Simulation summary

Within r2SCAN+rVV10, the reaction Hf-O + H2 → Hf-H + H-O of one molecule with one Hf-O bond in amorphous HfAl2O5 (at one 2.11 Å bond picked as typical, with the attacked Hf bonded to 8 O, and the leaving O to 2 Al and 1 Hf at angles of 106° and 113° to the bond, with the molecule beside it, before it reacts) (remark: a learned potential made the glass; other bonds change too) is found to have a Bader atomic charge Q of the attacked hafnium centre of 2.64 e, a partial charge (Bader) on the leaving O of -1.55 e, a QTAIM charge of the molecule's attacking H atom of 0.15 e and a transferred-H Bader charge of -0.16 e.